| Compound | Space group | Functional | Result |
|---|---|---|---|
| CaY3Rh4 | P4/mmm, #123 | r²SCAN | absorption cross section per particle volume (C_abs/V) for a small sphere immersed in water, 400 to 700 nm 26 μm²/μm³; absorption cross section per particle volume (C_abs/V) for a small sphere immersed in water, 700 to 1350 nm 5.9 μm²/μm³ |
| rhombohedral MoS2 | - | HSE | calculated direct band gap 2.14 eV; calculated Eg (with SOC) 1.40 eV |
| RbTl2TiBr6 | P-1, #2 | r²SCAN+U+rVV10 | average Bader volume per Rb atom 28.7 Å^3; average Bader volume per Tl atom 35.8 Å^3; average Bader volume per Ti atom 10.3 Å^3; average Bader volume per Br atom 38.5 Å^3 |
| Tl2PbPuF8 | Pmmm, #47 | r²SCAN shifted to the HSE06 gap | calculated absorption edge offset above Eg 0.12 eV; threshold energy for direct absorption of 10 per micrometer 5.33 eV; α_direct at λ = 589 nm 0.00 per μm; ideal solar cell efficiency η (thickness L = 0.5 μm, direct absorption) 4.8 % |
| In3V2F9 | R-3c, #167 | r²SCAN+U | mh* (ab plane) 37 mₑ; hole effective mass along c 42 mₑ |
| YCr2MoO6 | R3, #146 | r²SCAN+U | ΔEf -2.61 eV atom⁻¹ |
| LaBN2 | R-3c, #167 | r²SCAN | mh* (ab plane) 1.7 mₑ; hole effective mass along c 0.94 mₑ |
| GdIrIn | P-62m | r²SCAN | density of states at the Fermi level with spin-orbit coupling 0.66 per eV per atom |